Simulation summary

| compound | symmetry | method | result |
|---|---|---|---|
| HfNb6Mo2 | C2/m | r2SCAN | unscreened Drude plasma energy 5.56 eV; unscreened plasma energy (minimum over polarisation directions) 4.78 eV; lowest plasmon frequency 10.58 eV; Q_LSP (−ε′/ε″) at 633 nm 0.14; total solar absorptance of an opaque surface 33 %; visible light transmittance of a 10 nm film 19 % |
| Fr2NiF4 | I4/mmm | HSE06 | calculated energy gap 5.97 eV |
| SrLa3Y2Te6 | C2/m | r2SCAN+rVV10 | heat of formation -1.75 eV atom⁻¹ |
| Sc6NbAl3 | P2_1/m | r2SCAN | 3d orbital population per Sc atom (occupied states) 1.9; normalized first moment of the occupied Sc 3d projected density of states about EF -1.28 eV; 4d orbital population per Nb atom (occupied states) 4.4; normalized first moment of the occupied Nb 4d projected density of states about EF -1.41 eV; 3p orbital population per Al atom (occupied states) 2.6; normalized first moment of the occupied Al 3p projected density of states about EF -2.14 eV |
| Ti2PdCu | I4/mmm | r2SCAN | 3d-projected local density of states at the Fermi level per eV per titanium atom 1.04; 4d-projected local density of states at the Fermi level per eV per palladium atom 0.26; 3d-projected local density of states at the Fermi level per eV per copper atom 0.15 |
| Lu6Co30P19 | P-6 | r2SCAN | 5d orbital population per Lu atom (occupied states) 2.6; 4f orbital population per Lu atom (occupied states) 14; normalized first moment of the occupied Lu 4f projected density of states about EF -4.61 eV; 3d orbital population per Co atom (occupied states) 7.9; normalized first moment of the occupied Co 3d projected density of states about EF -2.26 eV; 3p orbital population per P atom (occupied states) 3.7 |
| Lu5Os2O12 | C2/m | r2SCAN shifted to the HSE06 gap | refractive index at 589 nm for light polarized at 21° to b 2.27; refractive index at 589 nm at 3° to the c axis 2.37; refractive index at 589 nm in a direction 26° from the a axis 2.50 |
| C18H15ClN2O2 | P-1 | r2SCAN+rVV10 | mean net atomic charge of C from Bader analysis 0.22 e; mean net atomic charge of H from Bader analysis 0.09 e; mean net atomic charge of O from Bader analysis -1.23 e; mean net atomic charge of N from Bader analysis -1.28 e; mean net atomic charge of Cl from Bader analysis -0.23 e |
| BaAu4Al | C2/m | r2SCAN | N(EF) including spin-orbit coupling 0.31 per eV per atom |
| CaZrBi | P4/nmm | r2SCAN+rVV10 | distance between nearest zirconium atoms 3.13 Å; minimum Zr–Bi interatomic distance 3.14 Å; minimum Ca–Bi interatomic distance 3.20 Å |
| LuPtSi | Pnma | r2SCAN | volume-specific absorption cross-section σ_abs/V of a small sphere in H₂O (400–700 nm) 17 μm²/μm³; volume-specific absorption cross-section σ_abs/V of a small sphere in H₂O (700–1350 nm) 7.7 μm²/μm³ |
| C13H8I2O | Ccc2 | r2SCAN+rVV10 | 5p orbital population per I atom (occupied states) 4.9; occupied I 5p band centre relative to the VBM -1.37 eV |